Calculated properties

| Crystal | Symmetry | Method | Hole mass (harmonic mean over directions) [m_e] |
|---|---|---|---|
| monoclinic magnesium metastannate (MgSnO3) | C2/m | DFT-PBEsol | 2.730 |